Computed values

Calculations on a (0001) film of TiZn3 (about 8 Å thick, with Ag for the outermost Zn) with HISS yield a calculated band gap of 0.0 eV. With WC, we obtain for Cs replacing Ba (Cs(Ba)) (site 2 of 3) in Ba₅La₃S₈ (R3̄m, no. 166) (1/10 substitution) (remark: doubtful: it includes the strain energy of another functional's geometry) a substitution energy of 1.8 eV. With HSE06, we obtain for the ScTiO (110) surface (P4/nmm, no. 129) (slab thickness = 8.9 Å) a density of states within about 0.2 eV of the Fermi level of 0.490 states/eV per atom. With r²SCAN, we obtain for neutral He in an interstitial position (Heᵢ) in HgSnAs₂ (I4̄2d, no. 122) (supercell size: 32 atoms, reference: pure elements) a formation energy of 0.6 eV.